* thermal ALD, film: Mo3Si, starting surface: Mo3Si(110), Si-terminated, pulse sequence: Mo(CO)6, SiHCl3, H2, doses: 10 Pa for 2 s then 100 Pa for 10 s then 100 Pa for 10 s, with 5 s purges: a mean-field microkinetic model on r2SCAN+rVV10//rev-vdW-DF2 (worse than guessing on published processes) (remark: this model missed its lab check; growth from the precursor alone may be false; the model has no sink for the precursor's carbon, so any that stays limits growth; no growth of Mo3Si; that may be false, as this functional puts deposition too far uphill) net Mo growth per cycle (100 °C) 0.00 atoms/nm², net Si growth per cycle (100 °C) 0.00 atoms/nm², net Mo growth per cycle (200 °C) 0.00 atoms/nm², net Si growth per cycle (200 °C) 0.00 atoms/nm², net Mo growth per cycle (300 °C) 0.0092 atoms/nm², net Si growth per cycle (300 °C) 0.018 atoms/nm²
* one titanium atom incorporated on the silicon sublattice in the outermost plane of the silicon-terminated (011) face of IrSi, indexed with b < a < c: rev-vdW-DF2 (remark: this method missed its lab check on pure metals; reference state: a whole plane shifted sideways, so it may depend on the slab's size) segregation energy (from the like site 4.5 Å deep, negative if this site is favored) 0.02 eV
* m-HfO2(010) with TiN(001) top and bottom electrodes and 3.7 additional O atoms per nm², Ti atom (bonded to 5 N at 2.00 to 2.19 Å and 1 F at 2.21 Å; bonded to the added F; in the electrode's outer plane) at F on O's site (2.0 Å into the monoclinic HfO2(010) from the electrode's outer plane) in a stack: r2SCAN (remark: one small model of the interface) Bader charge of Ti (ground state) 1.93 e
* the aqueous conversion of [Ag(C3H4N2)(H2O)3]⁺ (roughly tetrahedral, singlet, ligand bound by 1 ring N, protonated at ring N) to [Ag(C3H4N2)(H2O)]⁺ (linear, singlet, ligand bound by 1 ring N, protonated at ring N), balanced by liquid water; ligand, in any protonation state: pyrazole: ωB97M-V/SMD//B3LYP-D4 with no outer waters (remark: not checked against measurements) standard Gibbs energy change at 25 °C -12.6 kJ/mol
* fluorinated silica glass (SiOF) at 7 at.% F (simulated as Si36F8O68), reaction Si-F + HBr → Si-Br + HF of one molecule with one Si-F bond, at one 1.58 Å bond picked for a low transition state, with the attacked Si bonded to 1 F and 3 O, and the leaving F to 1 Si, before the molecule comes: r2SCAN+rVV10 (remark: the glass is a bond-switching model) Bader charge of the attacked Si 3.28 e, Bader charge of the leaving F -0.84 e
* an isolated pair of neutral Be and Zn atoms, lowest electronic state found, relative to the separate atoms: scalar-relativistic Hartree-Fock (remark: not checked against measurements) interaction energy (1.4 Å apart) 7.023 eV, interaction energy (1.5 Å apart) 5.173 eV, interaction energy (1.6 Å apart) 3.833 eV, interaction energy (1.8 Å apart) 2.207 eV, interaction energy (2 Å apart) 1.103 eV, interaction energy (2.2 Å apart) 0.558 eV
* pristine Si0.5Ge0.5(100) with buckled dimers in a p(2×2) arrangement, C atom (bonded to 2 O and C) of intact adsorbed acetic acid, surface concentration Γ = 0.82 nm⁻²: HSE06 ΔSCF on r2SCAN+rVV10 geometries (remark: not checked against measurements; one random arrangement of the alloy; less sure, as electrons probably drifted into a level that the hole pulls down) core-level C 1s binding-energy shift (relative to C bonded to 2 O and C in gaseous AcOH) -1.59 eV
* Si-transfer step from adsorbed SiCH3 to the Ir(111) surface, SiCH3* → CH3* + Si*: optB88-vdW//rev-vdW-DF2 (remark: not checked against measurements) reaction energy (each species adsorbed separately) 0.74 eV
* isolated As⁰–Xe⁰ atom pair, most stable electronic state found, E = 0 for the dissociated atoms: scalar-relativistic ωB97M-V (remark: not checked against measurements) interaction energy (0.3 Å apart) 10472.8 eV, interaction energy (0.35 Å apart) 7116.4 eV, interaction energy (0.4 Å apart) 4975.1 eV, interaction energy (0.45 Å apart) 3503.4 eV, interaction energy (0.5 Å apart) 2546.8 eV, interaction energy (0.6 Å apart) 1451.6 eV
* aqueous conversion of [Zn(C3H5NO2S)(H2O)2] (distorted trigonal bipyramidal, singlet, ligand bound by 1 amine N, 1 carboxyl O and 1 thiol S) to [Zn(C3H5NO2S)(H2O)3] (trigonal bipyramidal, singlet, ligand bound by 1 amine N and 1 thiol S), balanced by liquid water; ligand, in any protonation state: L-cysteinate: PBE0-D3(BJ)/SMD//B3LYP-D4 with no outer waters (remark: not checked against measurements) standard Gibbs energy change at 25 °C 8.3 kJ/mol
* clean m-HfO2(-111), F atom (bonded to Hf of the surface) of reacted hexafluorobutadiene (split into C4F5 (on Hf and O) and F (on Hf)), surface concentration Γ = 0.76 nm⁻²: r2SCAN ΔSCF on r2SCAN+rVV10 geometries (remark: not checked against measurements; other products may be lower) core-level F 1s binding-energy shift (relative to F bonded to C in gaseous C4F6, 1.35 Å from its heavy neighbour) -4.96 eV, initial-state part of the F 1s shift (relative to F bonded to C in gaseous C4F6, 1.35 Å from its heavy neighbour) -3.09 eV, final-state (screening) part of the F 1s shift (relative to F bonded to C in gaseous C4F6, 1.35 Å from its heavy neighbour) -1.87 eV
* hydroxylated β-Ga2O3(010) surface with 5.8 terminal and 5.8 bridging OH groups per nm², surface O atom (bonded to H and Ga, and to Mo of the adsorbate; 0.4 Å below the adsorbate-free surface's top heavy atom; one of 2 alike) beside the adsorbed product of the step O-H* + MoO2Cl2 → O-MoO2Cl* + HCl, surface concentration Γ = 0.73 nm⁻²: HSE06 ΔSCF on r2SCAN+rVV10 geometries (remark: its lab check passed, but had no case like this; the product may have lower forms) core-level O 1s binding energy (from the vacuum level of the adsorbate-free surface, calibrated to one measured line) 537.14 eV, core-level O 1s binding-energy shift (relative to the substrate's own line) 1.38 eV